DFT results

DD-PBE0 on HSE06 geometries predicts that a vacancy on the aluminum sublattice in θ-aluminum(III) oxide (C2/m, #12) (charge -2, spin 1/2, on the Al site with 4 O at a mean 1.77 Å, about Cs symmetry, nucleus: Al with 6 O at 1.84 to 1.96 Å, part of the defect, 3.55 Å from the atom with the most spin) (remark: the isotropic part lacks core polarization) has an isotropic ²⁷Al hyperfine coupling a of -0.30 MHz and an axial ²⁷Al hyperfine coupling b (A∥ = a + 2b) of 0.45 MHz.
HSE predicts that a vacancy on the aluminum sublattice in aluminium nitride (AlN) (charge 0, spin 3/2, about C3v symmetry, nucleus: Al with 4 N at 1.86 to 1.91 Å, 3.13 Å from the atom with the most spin, mean of 3 alike) (remark: the isotropic part lacks core polarization) has an isotropic ²⁷Al hyperfine coupling a of -6.80 MHz and an axial ²⁷Al hyperfine coupling b (A∥ = a + 2b) of 0.32 MHz.